Simulation summary

AgGaSeTe (I2_12_12_1), on the lattice of AgInSeTe by DFT (r2SCAN) → mean NN distance 2.645 Å, ⟨d⟩ from the Ga site to its 4 NNs 2.613 Å
antiperovskite La3InO (Pm-3m), +2.25% uniaxial strain along [110], other dimensions held by DFT (r2SCAN) → mean NN distance 2.765 Å, minimum first-shell coordination distance d_min of In 3.597 Å, maximum distance from In to its first-shell neighbors 3.677 Å
AgGa2LiS4 (I-42m), +2.4% biaxial strain in the (001) plane, other dimensions held by hybrid DFT (HSE06) → mean NN distance 2.377 Å, minimum first-shell coordination distance d_min of Ag 2.575 Å, maximum distance from Ag to its first-shell neighbors 2.575 Å
As2O6Sr (C2/m), on the lattice of SrV2O6 by DFT (r2SCAN) → mean NN distance 1.853 Å, ⟨d⟩ from the As site to its 5 NNs 1.843 Å
BaGeZn (P6_3/mmc), on the lattice of CaZnGe by DFT (PBEsol) → mean NN distance 2.692 Å, ⟨d⟩ from the Ba site to its 12 NNs 3.172 Å
InN3ScY (I4mm), +1.6% biaxial strain in the (001) plane, other dimensions held by DFT (r2SCAN) → mean NN distance 2.277 Å, minimum first-shell coordination distance d_min of Sc 2.238 Å, maximum distance from Sc to its first-shell neighbors 2.395 Å
Mg2YSi2 (P4/mmm), +1.6% biaxial strain in the (001) plane, other dimensions held by DFT (r2SCAN) → mean NN distance 2.656 Å, minimum first-shell coordination distance d_min of Y 3.208 Å, maximum distance from Y to its first-shell neighbors 3.208 Å
Pb5Rh4Sn3 (P-43m), +2.4% uniaxial strain along [110], other dimensions held by DFT (r2SCAN) → mean NN distance 2.815 Å, minimum first-shell coordination distance d_min of Pb 2.769 Å, maximum distance from Pb to its first-shell neighbors 3.303 Å